Calculated properties

Task: estimate the PBEsol+DMFT result for ZrCr6Ge6 [P6/mmm, #191].
Answer: largest lasting magnetic moment of any d shell in the paramagnetic regime 0.413 Bohr magnetons, max. instantaneous d moment 1.982 Bohr magnetons and quasiparticle mass enhancement 1.405

Task: estimate the DFT-r2SCAN result for Ti3TaRu3Co [P4mm, #99].
Answer: formation energy per atom -0.66 eV per atom

Q: What does DFT-HSE06 give for Sc3Au2Ga4 [C2/m, #12]?
A: The theoretical band gap Eg is 0.00 eV.

Q: What does DFT-r2SCAN give for Cs4RbAuO2Se [P4/mmm, #123]?
A: The B0 is 22 GPa.

Task: estimate the r²SCAN+D3(BJ) result for gamma-N (under 2 GPa pressure).
Answer: hole effective mass mh* harmonically averaged over directions 3.799 m_e

Task: estimate the EAM (force field) result for CoPt2Pd3 [R32].
Answer: V/N 14.2 Å³/atom

Q: What does r²SCAN+D4 give for AtBr2Cl [Cmc2_1, #36]?
A: The formation energy per atom is -0.49 eV per atom.

Q: What does MACE-MPA-0 (machine-learned potential) give for Re5Fe3 [Cmmm, #65]?
A: The B0 is 267 GPa.

Q: What does HSE12s give for Ni5PdIn9 [P31m, #157]?
A: The DOS within ~0.4 eV of EF is 0.259 states/eV per atom.

Q: What does evGW@r²SCAN give for Ag2O3 [Fdd2, #43]?
A: The theoretical smallest valence-to-conduction band gap at the same k-point is 1.666 eV.

Task: estimate the LAK result for MoNi4 [I4/m].
Answer: DOS within ~0.2 eV of EF 0.966 states/eV per atom

Task: estimate the PET-OMat-S (machine-learned potential) result for La5InSe4 [I4/m] (+1% uniaxial strain along [110]).
Answer: V/N 30.0 Å³/atom